DFT results

| Compound | Symmetry | System | Method | Remark | Result |
|---|---|---|---|---|---|
| Sc in place of Ti at the 180° domain wall on (100) in tetragonal BaTiO3 | - | with a and b clamped to SrTiO3, charge -1, defect at (0.5, 0.5, 0.5) of the non-polar parent's cell, one defect per 65 Å² of wall | PBEsol on r2SCAN+rVV10 geometries | not checked against measurements; uncorrected for its images' field, which can attract the wall | binding energy to the wall (positive if they attract) 0.030 eV; size of its energy difference between the two domains 0.001 eV |
| aluminum nitride | - | Y-on-Al substitution adjacent to a missing N atom, charge +2, spin 1/2, about Cs symmetry, nucleus: N with 4 Al at 1.85 to 1.94 Å, 1.85 Å from the atom with the most spin, mean of 2 alike | r2SCAN on HSE06 geometries | in a test radical the isotropic part was over 25% off the all-electron value | isotropic ¹⁴N hyperfine coupling a 6.10 MHz; axial ¹⁴N hyperfine coupling b (A∥ = a + 2b) 0.98 MHz |
| monoclinic zirconia | P2$_{1}$/c, monoclinic | Ge-on-Zr substitution adjacent to a Sr-on-Zr substitution, charge -1, spin 1/2, about C1 symmetry, nucleus: Zr with 7 O at 2.07 to 2.21 Å, 2.16 Å from the atom with the most spin | HSE06 | this charge is never the stable one; the sign means little, as η is near 1 | quadrupole coupling eQVzz/h of ⁹¹Zr -23.8 MHz; field-gradient asymmetry η 0.90 |
| reaction Co(acac)3(g) + 2 SiH2I2(g) → CoSi2(s) + 3 CH3CCH(g) + 6 CO(g) + 9/2 H2(g) + 4 HI(g) | - | acac: acetylacetonate | rev-vdW-DF2 | this method missed its lab check, putting depositions too far uphill | electronic reaction energy 15.92 eV; reaction free energy with each gas at 1 bar (200 °C) 3.86 eV; reaction free energy with each gas at 1 bar (300 °C) 1.73 eV; reaction free energy with each gas at 1 bar (400 °C) -0.40 eV |